First-principles data

Ca3Ga2 (P4/mbm) by r2SCAN → ⟨q_Bader⟩(Ca) 1.21 e, ⟨q_Bader⟩(Ga) -1.81 e
PdCu₂Se₄ (Imma, #74) by r2SCAN → ⟨q_Bader⟩(Cu) 0.52 e, ⟨q_Bader⟩(Pd) 0.33 e, ⟨q_Bader⟩(Se) -0.34 e
Bi₂Mg₂Ba₃Sb₂ (C2/m, #12) by r²SCAN+rVV10 → ⟨q_Bader⟩(Ba) 1.29 e, ⟨q_Bader⟩(Mg) 1.48 e, ⟨q_Bader⟩(Bi) -2.05 e, ⟨q_Bader⟩(Sb) -1.37 e
BaAu4Al8Ge (P4mm) by r2SCAN → ⟨q_Bader⟩(Ba) 1.23 e, ⟨q_Bader⟩(Au) -3.38 e, ⟨q_Bader⟩(Al) 1.77 e, ⟨q_Bader⟩(Ge) -1.87 e
Cu₃AgK₂F₁₂ (Cm, #8) by r2SCAN → ⟨q_Bader⟩(K) 0.93 e, ⟨q_Bader⟩(Ag) 1.29 e, ⟨q_Bader⟩(Cu) 1.67 e, ⟨q_Bader⟩(F) -0.68 e
GaZn₂ZrHf (Amm2, #38) by r2SCAN → ⟨q_Bader⟩(Hf) 1.16 e, ⟨q_Bader⟩(Zr) 1.17 e, ⟨q_Bader⟩(Zn) -0.73 e, ⟨q_Bader⟩(Ga) -0.87 e
Zn₂Ni₂Mn (C2/m, #12) by r2SCAN → ⟨q_Bader⟩(Mn) 0.60 e, ⟨q_Bader⟩(Ni) -0.37 e, ⟨q_Bader⟩(Zn) 0.07 e
ReCuBa₂O₆ (R3̄m, #166) by r2SCAN → ⟨q_Bader⟩(Ba) 1.63 e, ⟨q_Bader⟩(Cu) 0.93 e, ⟨q_Bader⟩(Re) 2.99 e, ⟨q_Bader⟩(O) -1.19 e
L12 Pd₃Ni by r2SCAN → ⟨q_Bader⟩(Ni) 0.36 e, ⟨q_Bader⟩(Pd) -0.12 e
ZnRuZr₂ (P4/mmm, #123) by r2SCAN → ⟨q_Bader⟩(Zr) 1.39 e, ⟨q_Bader⟩(Ru) -1.70 e, ⟨q_Bader⟩(Zn) -1.08 e
Ir₃Ti₂Sc (P4/mmm, #123) by r2SCAN → ⟨q_Bader⟩(Sc) 1.60 e, ⟨q_Bader⟩(Ti) 1.58 e, ⟨q_Bader⟩(Ir) -1.59 e
Mo₅Nb₄Zr (P4/mmm, #123) by r2SCAN → ⟨q_Bader⟩(Zr) 1.06 e, ⟨q_Bader⟩(Nb) 0.57 e, ⟨q_Bader⟩(Mo) -0.66 e
MgCaP₂O₇ (P1̄, #2) by r2SCAN → ⟨q_Bader⟩(Ca) 1.68 e, ⟨q_Bader⟩(Mg) 1.79 e, ⟨q_Bader⟩(P) 3.88 e, ⟨q_Bader⟩(O) -1.60 e
AuTcPu₂ (P4/mmm, #123) by r2SCAN → ⟨q_Bader⟩(Pu) 0.91 e, ⟨q_Bader⟩(Tc) -0.90 e, ⟨q_Bader⟩(Au) -0.91 e
C₁₃H₁₃BrO₃ (Cc, #9) by r²SCAN+rVV10 → ⟨q_Bader⟩(C) 0.21 e, ⟨q_Bader⟩(H) 0.06 e, ⟨q_Bader⟩(O) -1.17 e, ⟨q_Bader⟩(Br) -0.10 e
Fe₂BaP₄ (I4/mmm, #139) by r2SCAN → ⟨q_Bader⟩(Ba) 1.37 e, ⟨q_Bader⟩(Fe) 0.32 e, ⟨q_Bader⟩(P) -0.50 e
PuBi₂K₃S₆ (C2/m, #12) by r²SCAN+rVV10 → ⟨q_Bader⟩(K) 0.80 e, ⟨q_Bader⟩(Bi) 1.38 e, ⟨q_Bader⟩(Pu) 1.83 e, ⟨q_Bader⟩(S) -1.17 e
C₁₇H₁₄ClIO₂S (P1̄, #2) by r²SCAN+rVV10 → ⟨q_Bader⟩(C) 0.03 e, ⟨q_Bader⟩(H) 0.06 e, ⟨q_Bader⟩(O) -1.25 e, ⟨q_Bader⟩(S) 1.34 e, ⟨q_Bader⟩(I) 0.14 e, ⟨q_Bader⟩(Cl) -0.26 e
ZnNaK₂B₅O₁₀ (C2/c, #15) by r2SCAN → ⟨q_Bader⟩(K) 0.88 e, ⟨q_Bader⟩(Na) 0.90 e, ⟨q_Bader⟩(Zn) 1.35 e, ⟨q_Bader⟩(B) 2.41 e, ⟨q_Bader⟩(O) -1.61 e
AgPSe3 (P21/c) by r²SCAN+rVV10 → ⟨q_Bader⟩(Ag) 0.44 e, ⟨q_Bader⟩(P) 0.39 e, ⟨q_Bader⟩(Se) -0.28 e
Fe₃MoSc₂ (P6₃/mmc, #194) by r2SCAN → ⟨q_Bader⟩(Sc) 1.46 e, ⟨q_Bader⟩(Mo) -0.76 e, ⟨q_Bader⟩(Fe) -0.72 e
In₃Pd₂RuMg₃ (P6̄2m, #189) by r2SCAN → ⟨q_Bader⟩(Mg) 1.57 e, ⟨q_Bader⟩(Ru) -1.30 e, ⟨q_Bader⟩(Pd) -1.53 e, ⟨q_Bader⟩(In) -0.11 e
Cr₃Mo₂B₄ (P2₁/c, #14) by r2SCAN → ⟨q_Bader⟩(Mo) 0.82 e, ⟨q_Bader⟩(Cr) 0.78 e, ⟨q_Bader⟩(B) -0.99 e
Ba4CaZr5O15 (P4/m) by r2SCAN → ⟨q_Bader⟩(Ba) 1.58 e, ⟨q_Bader⟩(Ca) 1.68 e, ⟨q_Bader⟩(Zr) 2.65 e, ⟨q_Bader⟩(O) -1.41 e